Compound; Case; Theory; Remark; Result
near-interface Ga vacancy, HfO2 on (110) GaAs; interface 2 (lower GaAs (110) vs HfO2), 3.3 Å into GaAs, site with 4 As bonds; TASK; "one site in one model; the defect moves or rebonds away from this site; the same calculation in HSE06 missed its lab check"; E(+1/-2) − EV, with EV of GaAs 0.25 eV
arsenic vacancy (V_As) close to the interface of gallium-terminated GaAs(001) with Al2O3; d = 1.7 Å into GaAs, measured from interface 1 (Al2O3 on the upper, cation-terminated (001) face of GaAs); r²SCAN; "one site in one model; includes a wider rearrangement of the stack; the same calculation in HSE06 missed its lab check"; E(+1/-1) − EV, with EV of GaAs 0.68 eV
an As vacancy near the interface of pseudomorphic In0.5Ga0.5P on GaAs(001); 2.1 Å into the GaAs from interface 1, at a site bonded to 4 Ga; HSE06; "one site in one model; this method missed its lab check"; "E(+1/-1) − EV, with EV of GaAs 0.73 eV; E_CBM(GaAs) − ε(+1/-1) 0.52 eV; E(+1/-1) − EV, with EV of In0.5Ga0.5P 1.08 eV; E_CBM(In0.5Ga0.5P) − ε(+1/-1) 0.68 eV"